First-principles data

* ordered Na0.5Li0.5Ta0.5Nb0.5O3 (C2, No. 5): GGA-PBE formation energy from the elements -2.6 eV atom⁻¹
* AgTlTe (silver thallium telluride) (Pnma, No. 62), (010) slab, 7.3 Å thick film: LDA ionization potential 4.6 eV